Calculated properties

* CuNdS₂ (space group P2₁/c), substitutional zirconium impurity at the neodymium site: HSE06 (remark: further charges may be stable; 4f levels left out) transition level above valence band (+1/0) 1.68 eV, transition level below conduction band (+1/0) 0.38 eV
* CeAu4Cd2 (space group I4/mmm), (100) surface, ending in half a plane of CeCd2 over 2 Au: r2SCAN work function 3.24 eV
* Cu2TiSe3 (space group C2/m), interstitial Cu, in the growth that favours it most: r2SCAN with HSE06 band edges formation energy with Fermi level in mid gap 0.34 eV
* IrYSi₂ (001) (space group Immm), terminated by half a plane of Y, with 2 Si beneath: r2SCAN surface energy 1.55 J/m²